Calculated properties

According to r²SCAN, a (10-10)-oriented surface of hexagonal Y3MnAl3Ge2 (No. 189) (17.9 Å slab) (remark: not the ground state) has a workfunction of 3.0 eV.
At the vdW-DF2 level, the (10-10) surface of AuZn5 (P-62m) (12.4 Å film) shows a workfunction of 4.2 eV.
According to GGA-PBEsol, a (110)-oriented surface of tetragonal MgRu2Al3 (No. 123) (8.7 Å slab) has a workfunction of 4.5 eV.
At the HSE level, the (100) surface of Zr2Pt2Ga (C2/c) (13.3 Å film) shows a workfunction of 3.9 eV.